[r²SCAN+rVV10] BN (0001) (P6₃/mmc) on a RbLaO₂ (0001) (R3̄m) substrate: work of separation W_sep = 0.19 J/m², shortest interatomic distance across the interface = 3.35 angstrom, interface dipole = -0.02 eV